First-principles data

* SiO2 on strained Si0.75Ge0.25(110), lattice-matched in-plane to Si, Si dangling bond (backed by three Si, a centre of the Pb family) near the interface, 0.7 Å into the Si0.75Ge0.25 from interface 2, total charge 0, reaction: Si-H → H in one of that atom's back bonds: HISS (remark: one path at one site in one model; the same calculation in HSE06 missed its lab check) activation energy of the forward reaction 2.16 eV
* O vacancy near the interface of amorphous Al2O3 on single-layer MoS2, 6.2 Å into the amorphous Al2O3 from interface 1, total charge +1, reaction: H in the O vacancy → the vacancy + H on a nearby anion: r2SCAN+rVV10 (remark: one path at one site in one model; not checked against measurements) activation energy of the forward reaction 3.05 eV, E_a,rev 0.77 eV, reaction energy ΔE_r (E_FS − E_IS) 2.28 eV
* O vacancy close to the o-HfO2(100)/a-SiO2 heterointerface, 0.3 Å into the orthorhombic HfO2 from interface 1, total charge 0, reaction: the O vacancy + H2 → 2 H on its cations: r2SCAN+rVV10 (remark: one path at one site in one model; the bonds that change differ from those named; not checked against measurements) activation energy of the forward reaction 1.33 eV, E_a,rev 1.83 eV, reaction energy ΔE_r (E_FS − E_IS) -0.50 eV
* O vacancy near the a-Al2O3/SnO(001) interface, 2.7 Å into the amorphous Al2O3 from interface 1, total charge 0, reaction: the O vacancy + H2 → 2 H on its cations: HSE06+D3(BJ) (remark: one path at one site in one model; not checked against measurements) activation energy of the forward reaction 0.48 eV
* an O vacancy near the interface of Al2O3 on Al0.25Ga0.75N(0001), 4.8 Å into the amorphous Al2O3 from interface 1, the Ga face, (0001), of Al0.25Ga0.75N against Al2O3, total charge 0, reaction: the O vacancy + H2 → 2 H on its cations: RPBE (remark: one path at one site in one model; not checked against measurements) activation energy of the forward reaction 0.79 eV
* near-interface O vacancy in the Al-doped HfO2/SiO2/Si(001) gate stack, 0.8 Å into the amorphous SiO2 from interface 2, the first interface of SiO2 with HfO2, total charge 0, reaction: Si-Si + H2 → Si-H + H-Si: r2SCAN+rVV10 (remark: one path at one site in one model; may include a change elsewhere in the stack; not checked against measurements) activation energy of the forward reaction 2.63 eV, E_a,rev 2.89 eV, reaction energy ΔE_r (E_FS − E_IS) -0.26 eV
* Ge DB with Ge_2O backbonding near the Al2O3/Ge(001) interface, 0.3 Å into the Ge from interface 2, the lower (001) face of Ge against Al2O3, total charge 0, reaction: Ge-H + H′2 → Ge-H′ + HH′: DFT-HSE06 (remark: one path at one site in one model; more than one step, with one saddle converged; not checked against measurements) activation energy of the forward reaction 1.79 eV, E_a,rev 1.79 eV
* normal Ga-O bond near the interface of a-SiO2 on beta-Ga2O3(-201), 0.0 Å into the β-Ga2O3 from interface 1, total charge 0, reaction: Ga-O + HF → Ga-F + H-O: HISS (remark: one path at one site in one model; a route with other bond changes is lower; may include a change elsewhere in the stack; not checked against measurements) activation energy of the forward reaction 1.40 eV, E_a,rev 1.30 eV
* dangling-bond C adatom (over second-layer C, Si3 backbonds) near SiO2/4H-SiC on the polar faces, 0.5 Å into the amorphous SiO2 from interface 1, the Si face, (0001), of 4H-SiC against SiO2, total charge 0, reaction: C• + HF → C-F + H: r2SCAN+rVV10 (remark: one path at one site in one model; a route with other bond changes is lower; the released atom ends up bonded, not free; an end point may not be fully relaxed; more than one step, with one saddle converged; the path dips below its start; not checked against measurements) activation energy of the forward reaction 1.53 eV
* normal Ga–O bond near the interface of SiO2 with the polar faces of GaN, 0.0 Å into the GaN from interface 1, the Ga face, (0001), of GaN against SiO2, total charge 0, reaction: Ga-O + H2O → Ga-OH + H-O: RPBE (remark: one path at one site in one model; not checked against measurements) activation energy of the forward reaction 0.10 eV
* a Ga dangling bond (backed by three N) near the interface of HfO2 on GaN(0001), 0.7 Å into the GaN from interface 1, the Ga face, (0001), of GaN against HfO2, total charge 0, reaction: Ga-H + H′2 → Ga-H′ + HH′: HISS (remark: one path at one site in one model; not checked against measurements) activation energy of the forward reaction 1.56 eV, E_a,rev 1.56 eV, reaction energy ΔE_r (E_FS − E_IS) 0.00 eV
* threefold-coordinated As with a dangling bond, bonded to one As, one Ga and one In, near the interface of Al2O3 on the As-terminated In0.5Ga0.5As(001) surface, 1.4 Å into the In0.5Ga0.5As from interface 2, the lower As-terminated (001) face of In0.5Ga0.5As against Al2O3, total charge 0, reaction: As-H + H′2 → As-H′ + HH′: DFT-HSE06 (remark: one path at one site in one model; an end point may not be fully relaxed; more than one step, with one saddle converged; the path dips below its start; not checked against measurements) activation energy of the forward reaction 0.88 eV
* Ge DB with Ge_2O backbonding near the GeO2/Ge(001) interface, 0.9 Å into the Ge from interface 1, total charge 0, reaction: among the atoms of Ge-H + HCl, a step that breaks Ge-H and O-H and forms Ge-Cl and H-H: DFT-HSE06 (remark: one path at one site in one model; a more direct path may be much lower; not checked against measurements) activation energy of the forward reaction 1.20 eV
* SiO2 on Si(001), Si dangling bond (backed by three Si, a centre of the Pb family) near the interface, 0.9 Å into the Si from interface 1, total charge 0, reaction: Si-H + H2O → Si-OH + H2: DFT-HSE06 (remark: one path at one site in one model; the reactants have a lower arrangement; not checked against measurements) activation energy of the forward reaction 1.34 eV, reaction energy ΔE_r (E_FS − E_IS) -0.61 eV
* an N dangling bond (backed by two Ga and one Al) near the interface of SiO2 on the polar faces of Al0.25Ga0.75N, 0.8 Å into the Al0.25Ga0.75N from interface 2, the N face, (000-1), of Al0.25Ga0.75N against SiO2, total charge 0, reaction: N-H → bare N + H on a nearby anion: DFT-r2SCAN (remark: one path at one site in one model; not checked against measurements) activation energy of the forward reaction 1.37 eV, E_a,rev 0.16 eV, reaction energy ΔE_r (E_FS − E_IS) 1.21 eV
* O dangling bond with three Hf back bonds close to the interface of amorphous HfO2 on monolayer WS2, 1.8 Å into the amorphous HfO2 from interface 1, total charge 0, reaction: O-H + H′2 → O-H′ + HH′: HISS (remark: one path at one site in one model; an end point may not be fully relaxed; more than one step, with one saddle converged; the path dips below its start; not checked against measurements) activation energy of the forward reaction 1.13 eV
* near-interface As dangling bond with two As-Ga back bonds in Al2O3/As-terminated GaAs(001), 0.7 Å into the GaAs from interface 1, the upper As-terminated (001) face of GaAs against Al2O3, total charge 0, reaction: among the atoms of As-H + HF, a step that breaks As-H and F-H and forms As-As and H-H: DFT-HSE06 (remark: one path at one site in one model; a more direct path may be much lower; the start was held apart, and is no minimum; a doubtful saddle; no saddle lies above both ends; not checked against measurements) activation energy of the forward reaction 0.00 eV